| Crystal | Space group | System | Functional | Remark | Re–Re distance for the most elongated Re–Re neighbor pair under 0% shear strain [Å] | Re–Re distance for the most elongated Re–Re neighbor pair under 1.4% shear strain [Å] | Re–Re distance for the most elongated Re–Re neighbor pair under 3.5% shear strain [Å] | Re–Re distance for the most elongated Re–Re neighbor pair under 5.2% shear strain [Å] | Re–Re distance for the most elongated Re–Re neighbor pair under 6.1% shear strain [Å] | Re–Re distance for the most elongated Re–Re neighbor pair under 7% shear strain [Å] |
|---|---|---|---|---|---|---|---|---|---|---|
| Re | P6_3/mmc | in shear on (0001) along [1-100], other stresses relaxed | DFT (r2SCAN) | in r2SCAN the structure is unstable, or nearly so, even before it's strained | 2.740 | 2.759 | 2.788 | 2.873 | 2.902 | 2.930 |